{"formula": "NaBeSb", "sg": "P63/mmc", "xc": "r²SCAN", "formation energy [eV per atom]": -0.30}
{"formula": "GaAlBN3", "sg": "Cc", "xc": "r²SCAN", "formation energy [eV per atom]": -1.07}